Simulation summary

1. Si(111) with one H bonded to every outermost Si atom, etch step (*Si)2Si(OH)2 + H2O(g) + H2O(g) → (*Si)Si(OH)3 + *SiH + H2O(g) (H2O breaking the Si-Si back bond, with a second H2O as the proton's relay; once the site has reacted with 1 H2O), 1.15 nm² surface cell: r2SCAN+rVV10 ΔZPE for co-adsorbing both reactant molecules prior to reaction 0.19 eV
2. α-cristobalite SiO2(101) surface with a single-silanol density of 4.9 nm⁻², reaction O-H* + SiMe3Cl + NMe3 → O-SiMe3* + NMe3·HCl (first ligand exchange), 1.63 nm² surface cell: r2SCAN+rVV10 zero-point correction to the co-adsorption energy of both molecules before reaction 0.01 eV, ZPE contribution to the overall reaction energy, with reactants and products both at infinite separation -0.03 eV
3. GaN(0001), with three Cl for every four top Ga atoms, etch step *GaCl + *N + HF(g) + H2O(g) → *GaCl-F + *N-H + H2O(g) (HF splitting its H-F bond over GaCl and N, with H2O as the proton's relay), N site with initial N–Ga bond lengths of 1.93, 1.94, 1.95 and 1.98 Å, cell area 1.05 nm²: r2SCAN+rVV10 (remark: other bonds change too; the polar slab has an unscreened field) ΔZPE for co-adsorbing both reactant molecules prior to reaction 0.17 eV
4. hydroxylated monoclinic HfO2(-111) with 2.3 terminal OH, 2.3 bridging OH and 2.3 H2O per nm², etch step *Hf + *OH + HF(g) + NH3(g) → *Hf-F + H2O(g) + NH3(g) (HF turning OH into H2O, with NH3 as the proton's relay), 1.31 nm² surface cell: r2SCAN+rVV10 ΔZPE for co-adsorbing both reactant molecules prior to reaction 0.19 eV, ZPE(separated products) − ZPE(separated reactants) -0.02 eV
5. Si0.5Ge0.5(100), with OH on each dimer's Si and H on its Ge, on alternate sides of the row, etch step (*Ge)(*GeH)(*Si)Si(OH) + HF(g) + H2O(g) → (*Ge)(*GeH)SiF(OH) + *SiH + H2O(g) (HF breaking the Si-Si back bond, with H2O as the proton's relay), at the Si that starts bonded to O at 1.66, Si at 2.36, Ge at 2.40 and Ge at 2.47 Å, whose 2.36 Å bond breaks, 1.22 nm² cell: r2SCAN+rVV10 (remark: one random arrangement of the alloy) ΔZPE for co-adsorption of both molecules prior to reaction 0.21 eV
6. β-Si3N4(0001) terminated with 6.0 NH2 and 6.0 NH groups per nm², reaction N-MoF5* + NH3 + NH3 → N-MoF4(NH2)* + NH3·HF (co-reactant's ligand exchange; following N-H* + MoF6 → N-MoF5* + HF; the grafted Mo is bonded to one N of the surface; one surface proton has also moved), 1.50 nm² surface cell: r2SCAN+rVV10 zero-point correction to the co-adsorption energy of both molecules before reaction 0.15 eV
7. AlN(0001) with 75% of the top-layer Al atoms terminated by OH and 25% by H2O, etch step *Al + *OH + HF(g) + H2O(g) → *Al-F + H2O(g) + H2O(g) (HF turning OH into H2O, with H2O as the proton's relay), 1.00 nm² surface cell: r2SCAN+rVV10 (remark: the polar slab has an unscreened field; the surface is metastable, as it has a lower form) ΔZPE for co-adsorption of both molecules prior to reaction 0.19 eV
8. 4H-SiC(0001):H (1 H per top Si), etch step (*C)3SiF + HF(g) + H2O(g) → (*C)2SiF2 + *CH + H2O(g) (HF breaking the Si-C back bond, with H2O as the proton's relay), 0.98 nm² surface cell: r2SCAN+rVV10 (remark: on the hexagonally stacked one of this polytype's two terraces) ΔZPE for co-adsorption of both molecules prior to reaction 0.15 eV, zero-point vibrational energy (ZPVE) correction to the reaction energy, with reactants and products at infinite separation 0.12 eV
9. hydroxylated monoclinic ZrO2(-111), with 4.5 bridging OH per nm², etch step *Zr + *OH + HF(g) + HF(g) → *Zr-F + HF(g) + H2O(g) (HF turning OH into H2O, with a second HF as the proton's relay), 1.33 nm² surface cell: r2SCAN+rVV10 ΔZPE for co-adsorbing both reactant molecules prior to reaction 0.14 eV, ZPE(separated products) − ZPE(separated reactants) -0.01 eV